DFT results

compound	space group	case	functional	remark	surface energy [J/m²]
AsSi5V3	C2	(20-1) surface plane	r2SCAN+rVV10	-	1.88
Ga2GePt3Si3	Pcca	(111) surface plane	r2SCAN	-	1.02
Rb2TiO2(OH)2	C2/c	(100) surface	r2SCAN	-	0.28
GeO6SiSn	P42nm	(100) surface plane	r2SCAN	-	1.12
Sc2HfTaRu4	R-3m	(11-20) surface	r2SCAN	-	2.54
Pd2SiY	Pnma	(201) surface plane	PBEsol	-	1.57
La4LiNi	F-43m	(311) surface plane, NM calculation	r2SCAN	-	0.79
Ag2Te2Se	R-3m	(11-1) surface	r2SCAN+rVV10	-	0.45
B3Cr5	I4/mcm	(102) surface plane, NM calculation	r2SCAN	-	3.50
h-Al2Ti	-	(100) surface plane	r2SCAN	-	1.70
CrSiTb	Pnma	(013) surface plane	r2SCAN	-	1.51
KBiO3	Pn-3	(110) surface	r2SCAN	may be polar	0.66